| Formula | Space group | Case | Functional | Remark | Surface energy σ [J m-2] | expt. |
|---|---|---|---|---|---|---|
| W6Mo(100) | Fmmm, #69 | 7.9 Å film | DFT-HSE06 | doubtful: it includes the strain energy of another functional's geometry | 4.35 | - |
| Hf4GeC2P | P-6m2 | (11-20) surface, 8.3 Å film | HSEsol | doubtful: it includes the strain energy of another functional's geometry | 2.52 | - |
| Zr2Ru3PdSi3(110) | Amm2, #38 | 5.3 Å film | DFT-PBEsol | - | 2.30 | - |
| Pt2Pd8Bi(100) | C2/m, #12 | 6.9 Å film | HSEsol | doubtful: it includes the strain energy of another functional's geometry | 2.14 | - |
| CsAgCl2(001) | Cmcm, #63 | 11.1 Å film | DFT-r2SCAN | - | 0.17 | - |
| Sc6MnGa5 | Immm | (001) surface, 13.9 Å film | DFT-HSE06 | doubtful: it includes the strain energy of another functional's geometry | 1.31 | - |
| FeRhCu2 | I-4m2 | (100) surface, 3.7 Å film | DFT-HSE06 | doubtful: it includes the strain energy of another functional's geometry | 1.75 | - |
| MgLaAu4Zn2(10-10) | R-3m, #166 | 6.4 Å film | DFT-PBEsol | - | 1.07 | - |
| Ti2Ag | I4/mmm | (101) surface, 14.1 Å film | DFT-r2SCAN | - | 2.04 | - |
| Ca2Au2Zn(100) | P4/mbm, #127 | 11.0 Å film | MS0 | doubtful: it includes the strain energy of another functional's geometry | 0.75 | - |
| Ta4AuSiC2(11-20) | P-6m2, #187 | 7.9 Å film | DFT-PBEsol | - | 2.79 | - |
| RhNi4(110) | I4/m, #87 | 11.9 Å film | DFT-r2SCAN | - | 2.59 | - |
| Pd5Au2Zn2 | C2/m | (001) surface, 11.3 Å film | optB86b-vdW | doubtful: it includes the strain energy of another functional's geometry | 1.65 | - |
| orthorhombic Cu3Ge(100) | - | 10.4 Å film | r2SCAN+D3(BJ) | doubtful: it includes the strain energy of another functional's geometry | 1.54 | - |
| Pd2Si(110) | Fm-3m, #225 | 12.0 Å film | DFT (LDA) | doubtful: it includes the strain energy of another functional's geometry | 1.45 | - |
| TaNb3Ru4(110) | P4/mmm, #123 | 4.3 Å film | HSE12s | doubtful: it includes the strain energy of another functional's geometry | 2.59 | - |
| Co2PdNi6(001) | C2/m, #12 | 7.1 Å film | r2SCAN+SOC | doubtful: it includes the strain energy of another functional's geometry | 2.68 | - |
| TiW2NbO8 | Cmm2 | (100) surface, 10.1 Å film | PET-OMAD-S (machine-learned potential) | - | 1.24 | - |
| CrCu8 | I4/mmm | (100) surface, 7.6 Å film | DFT-PBEsol | - | 1.93 | - |
| Ti8In(001) | I4/mmm, #139 | 5.9 Å film | vdW-DF-C09 | doubtful: it includes the strain energy of another functional's geometry | 2.13 | - |
| NbW2Si6(110) | I4/mmm, #139 | 9.1 Å film | DFT-r2SCAN | - | 2.30 | - |
| GaBiTe2 | R-3m | (10-10) surface, 3.8 Å film | PET-MAD-S 1.6 (machine-learned potential) | - | 0.36 | - |
| Mo2As3(001) | P21/m, #11 | 8.6 Å film | DFT-r2SCAN | - | 1.37 | - |
| m-ZrO2(110) | - | 10.9 Å film | optPBE-vdW | doubtful: it includes the strain energy of another functional's geometry | 1.49 | ZrO2 (monoclinic, P21/c): mean surface energy = 2.9 J/m² (surface enthalpy, hydrated surface, averaged over facets, calorimetry on nanoparticles) |
| AlSn4(001) | Ccce, #68 | 9.9 Å film | SevenNet-0 (machine-learned potential) | - | 0.25 | - |
| Co3Ni2(11-20) | R-3m, #166 | 7.3 Å film | DFT-PBEsol | - | 2.84 | - |
| SrVCoP2 | I-4m2 | (100) surface, 3.8 Å film | DFT-PBEsol | - | 1.48 | - |
| TiRu5Si4 | P4/mmm | (101) surface, 11.5 Å film | HISS | doubtful: it includes the strain energy of another functional's geometry | 2.91 | - |
| CoTi2S4 | C2/m | (001) surface, 10.2 Å film | DFT-r2SCAN | - | 1.68 | - |
| Pt3Cu4 | C2/m | (100) surface, 10.4 Å film | r2SCAN+SOC | doubtful: it includes the strain energy of another functional's geometry | 1.84 | - |
| SrSnTeO6 | P312 | (11-20) surface, 5.3 Å film | DFT-r2SCAN | - | 1.17 | - |
| WB2(10-11) | R-3m, #166 | 12.3 Å film | DFT-r2SCAN | - | 2.91 | - |